Simulation summary

triclinic CuK₄P₂S₈ (P-1, #2) was studied in hybrid DFT (HSE06), where its lowest optical phonon frequency at Γ (imaginary shown as negative) equals 43.85 cm-1.
Within hybrid DFT (HSE06), SnGeO2 (P4mm) (-4.5% biaxial strain in the (001) plane) is found to have a calculated energy gap of 0.80 eV.
Within r2SCAN+D3(BJ), monoclinic ZrTe₂S₆ (C2/m, #12) ((001) biaxial strain, ε = -3%) is found to have an energy relative to the unstrained structure of 11.12 meV per atom and a mean in-plane stress (negative in compression) of -2.604 GPa.
tetragonal Pt₂TaMg (P4/mmm, #123) was studied in HSEsol, where its calculated energy gap equals 0.00 eV.